* OsAl (#221), free-standing 1.06 nm thick (110) film, 5 atomic layers, 300 K, current along [001], by projection on atomic spheres: DFT-r2SCAN proportion of the total ballistic conductance G_bal on the Al and Os atoms of plane 1 from the top 23.3 %, proportion of the total ballistic conductance G_bal on the Al and Os atoms of plane 2 from the top 19.6 %, proportion of the total ballistic conductance G_bal on the Al and Os atoms of plane 3 from the top 14.0 %
* HfN (#225), free-standing 1.12 nm thick (110) film, 7 atomic layers, 300 K, current along [1-10], by projection on atomic spheres: DFT-r2SCAN (remark: magnetic here, unlike the bulk, perhaps spuriously) proportion of the total ballistic conductance G_bal on the Hf and N atoms of plane 1 from the top 17.7 %, proportion of the total ballistic conductance G_bal on the Hf and N atoms of plane 2 from the top 10.0 %, proportion of the total ballistic conductance G_bal on the Hf and N atoms of plane 3 from the top 14.2 %, proportion of the total ballistic conductance G_bal on the Hf and N atoms of plane 4 from the top 16.2 %
* TiSi₂ (#63), free-standing 1.51 nm diameter [001] nanowire, 45 atoms per repeat, as Ti15Si30, 300 K, current along the wire, by projection on atomic spheres: DFT-r2SCAN (remark: magnetic here, unlike the bulk, perhaps spuriously) ballistic conductance fraction at undercoordinated sites 72.0 %
* MoP (#187), free-standing 3.02 nm thick (0001) film, 19 atomic layers, both faces Mo-terminated, with 5.5 O atoms/nm² adsorbed in an ordered layer on the top face, 300 K, current along [11-20], by projection on atomic spheres: DFT-r2SCAN G_layer/G_total (ballistic, layer 6 from the top, P) 0.5 %, G_layer/G_total (ballistic, layer 7 from the top, Mo) 9.0 %, G_layer/G_total (ballistic, layer 8 from the top, P) 0.5 %, G_layer/G_total (ballistic, layer 9 from the top, Mo) 8.8 %, G_layer/G_total (ballistic, layer 10 from the top, P) 0.5 %, G_layer/G_total (ballistic, layer 11 from the top, Mo) 8.7 %
* PdSi (Pnma), free-standing 0.97 nm diameter [100] nanowire, 28 atoms per repeat, as Pd14Si14, 300 K, current along the wire, by projection on atomic spheres: DFT-r2SCAN (remark: partly reconstructed from the ideal cut) ballistic conductance fraction at undercoordinated sites 75.0 %
* Mo (#229), free-standing 1.18 nm thick (111) film, 13 atomic layers, with 5.8 F atoms/nm² adsorbed in an ordered layer on the top face, 300 K, current along [10-1], by projection on atomic spheres: DFT-r2SCAN proportion of the total ballistic conductance G_bal in the fluorine adlayer 0.6 %, proportion of the total ballistic conductance G_bal in atomic plane 1, counting from the top 11.3 %, proportion of the total ballistic conductance G_bal in atomic plane 2, counting from the top 4.9 %, proportion of the total ballistic conductance G_bal in atomic plane 3, counting from the top 8.9 %, proportion of the total ballistic conductance G_bal in atomic plane 4, counting from the top 5.0 %, proportion of the total ballistic conductance G_bal in atomic plane 5, counting from the top 7.4 %
* CoSi (#198), free-standing 0.62 nm thick (110) film, 12 atomic layers, both faces Si-terminated and cut 0.58 Å above the next Co/Si layer, with 3.7 H atoms/nm² adsorbed in an ordered layer on the top face, 300 K, current along [001], by projection on atomic spheres: DFT-r2SCAN (remark: magnetic here, unlike the bulk, perhaps spuriously; functionals differ widely on its moments) proportion of the total ballistic conductance G_bal in the hydrogen adlayer 0.2 %, G_layer/G_total (ballistic, layer 1 from the top, Si) 3.4 %, proportion of the total ballistic conductance G_bal on the Co and Si atoms of plane 2 from the top 15.2 %, G_layer/G_total (ballistic, layer 3 from the top, Co) 9.7 %, G_layer/G_total (ballistic, layer 4 from the top, Co) 11.2 %, proportion of the total ballistic conductance G_bal on the Co and Si atoms of plane 5 from the top 8.1 %
* Re (#194), free-standing 0.42 nm thick (10-11) film, 4 atomic layers, both faces Re-terminated and cut 0.35 Å above the next layer, 300 K, current along [1-210], by projection on atomic spheres: DFT-r2SCAN proportion of the total ballistic conductance G_bal in atomic plane 1, counting from the top 27.3 %, proportion of the total ballistic conductance G_bal in atomic plane 2, counting from the top 22.7 %
* Os (#194), free-standing 0.65 nm thick (0001) film, 3 atomic layers, with 7.7 H atoms/nm² adsorbed in an ordered layer on the top face, 300 K, current along [11-20], by projection on atomic spheres: DFT-r2SCAN proportion of the total ballistic conductance G_bal in the hydrogen adlayer 0.5 %, proportion of the total ballistic conductance G_bal in atomic plane 1, counting from the top 39.0 %, proportion of the total ballistic conductance G_bal in atomic plane 2, counting from the top 23.8 %, proportion of the total ballistic conductance G_bal in atomic plane 3, counting from the top 36.7 %
* Ti (#194), free-standing 1.07 nm diameter [0001] nanowire, 24 atoms per repeat, 300 K, current along the wire, by projection on atomic spheres: DFT-r2SCAN (remark: magnetic here, unlike the bulk, perhaps spuriously; functionals differ widely on its moments) ballistic conductance fraction at undercoordinated sites 80.0 %
* PtAl₂ (#225), free-standing 2.92 nm thick (110) film, 14 atomic layers, 300 K, current along [1-10], by projection on atomic spheres: DFT-r2SCAN proportion of the total ballistic conductance G_bal on the Al and Pt atoms of plane 7 from the top 7.3 %
* IrSi (#62), free-standing 1.94 nm thick (100) film, 21 atomic layers, both faces Si-terminated and cut 1.00 Å above the next Ir layer, 300 K, current along [010], by projection on atomic spheres: DFT-r2SCAN G_layer/G_total (ballistic, layer 1 from the top, Si) 0.9 %, G_layer/G_total (ballistic, layer 2 from the top, Ir) 13.9 %, G_layer/G_total (ballistic, layer 3 from the top, Si) 0.6 %, G_layer/G_total (ballistic, layer 4 from the top, Si) 0.6 %, G_layer/G_total (ballistic, layer 5 from the top, Ir) 12.4 %, G_layer/G_total (ballistic, layer 6 from the top, Si) 0.5 %